Computed values

compound & symmetry & system & functional & remark & result \\
\hline
α-quartz SiO$_2$ & - & C in an interstitial position, in its lowest form at each charge & hybrid DFT (HSE06) & the supercell may bias an open shell's anisotropy; not checked against measurements & change in formation energy at a hydrostatic volume change of -1.5% (charge -1, Fermi level at the valence band top) 18 meV; change in formation energy at a hydrostatic volume change of +1.5% (charge -1, Fermi level at the valence band top) -13 meV; change in formation energy at -2% biaxial strain in the (001) plane (charge -1, Fermi level at the valence band top) 96 meV; change in formation energy at +2% biaxial strain in the (001) plane (charge -1, Fermi level at the valence band top) -70 meV; change in formation energy at -1% strain under uniaxial stress along [100] in the most favourable orientation (charge -1, Fermi level at the valence band top) -10 meV; change in formation energy at +1% strain under uniaxial stress along [100] in the most favourable orientation (charge -1, Fermi level at the valence band top) -63 meV \\
uncovered (0001) face of ruthenium & - & C atom (bonded to H and C, and to 3 Ru of the surface; one of 2 alike) of intact adsorbed C2H2, coverage 0.99 per nm² & r2SCAN ΔSCF on r2SCAN+rVV10 geometries & not checked against measurements & core-level C 1s binding-energy shift (relative to C bonded to H and C in gaseous C2H2, after adding the adsorbate-free surface's work function) -2.45 eV; initial-state part of the C 1s shift (relative to C bonded to H and C in gaseous C2H2, after adding the adsorbate-free surface's work function) 1.98 eV; final-state (screening) part of the C 1s shift (relative to C bonded to H and C in gaseous C2H2, after adding the adsorbate-free surface's work function) -4.43 eV \\
InGaZnO$_4$ & #10 & Li-H pair (Li$_\text{Zn}$–H$_\text{i}$), Ga and Zn ordered in rows, charge 0, C1 symmetry, local vibrational mode: the 2nd highest of 3, a bend or wag of H across its bond to O & DFT (r2SCAN) & - & isotope shift of the harmonic wavenumber (D in place of the defect's H) -332.2 cm-1; harmonic H/D wavenumber ratio (D in place of the defect's H) 1.372; isotope shift of the harmonic wavenumber (⁶Li in place of ⁷Li at the defect's Li) 3.2 cm-1 \\
wurtzite GaN & P63mc & B on Ga's site next to F on N's site, charge +2, atom: F with 3 Ga at 2.08 to 2.13 Å, part of the defect & DFT (r2SCAN) & - & Bader charge of F (ground state) -0.81 e \\
Si(100)-(2×1), with one F on each dimer atom & - & etch step F2(g) → F (on a further Si) + F (on its neighbour Ge and a further Si), with the surface's Ge-Si parted (the first reaction of F2 near the Si-Ge back bond of (*Ge)(*Si)SiF2; once the site has reacted with 1 F2; Ge in place of one of the site's Si neighbours), 1.18 nm² cell & r2SCAN+rVV10 & this method missed its lab check on barriers; another bond may react more easily; the saddle may be that of another motion & activation barrier (from the adsorbed state) 0.02 eV; transition-state energy (relative to the separated reactants) -0.15 eV; reverse barrier 5.61 eV; overall barrier (largest rise from any state to a later one) 0.02 eV \\
AlCl adsorbed on Mo(111) & - & - & detailed balance with unit sticking on RPBE//rev-vdW-DF2 & the same calculation in rev-vdW-DF2 missed its lab check on binding energies; some starts fell apart, so it may be short-lived & log10 of the desorption rate constant in s⁻¹ (200 °C) -15.6; log10 of the desorption rate constant in s⁻¹ (300 °C) -10.1; log10 of the desorption rate constant in s⁻¹ (400 °C) -6.3 \\
the gas-phase reaction W(NEtMe)6 + NH3 → W(NH2)(NEtMe)5 + HNEtMe & - & - & transition-state theory on ωB97M-V//PBE0-D3(BJ) & not checked against measurements; the barrier from the reactants' complex may be much higher & log10 of the rate per molecule in s⁻¹ under 100 Pa of the co-reactant (200 °C) -27.6; log10 of the rate per molecule in s⁻¹ under 100 Pa of the co-reactant (300 °C) -22.6; log10 of the rate per molecule in s⁻¹ under 100 Pa of the co-reactant (400 °C) -19.0 \\
monoclinic ZrO$_2$ & #14 & Zr-site Hg, net spin 1 μB at charge +1 and 0 μB at charge 0, in a metastable form at charge +1 & DFT (r2SCAN) & the host also self-traps holes; from an extrapolated curve; such barriers missed their lab check, and real ones can be far lower & classical capture barrier from the configuration-coordinate curves (hole capture at charge 0) 0.02 eV; Marcus capture barrier (hole capture at charge 0) 0.03 eV \\
a-HfO$_2$ with an OH site density of 6.7 sites/nm² & - & reaction O-H* + SiPh(OMe)3 → O-SiPh(OMe)2* + MeOH (SiPh(OMe)3 = trimethoxy(phenyl)silane), 1.19 nm² cell & optB88-vdW//r2SCAN+rVV10 & r2SCAN+rVV10 missed its lab check on barriers; one patch of a glass that a learned potential made; the saddle covers only part of the step & transition-state energy (relative to the separated reactants) -0.95 eV \\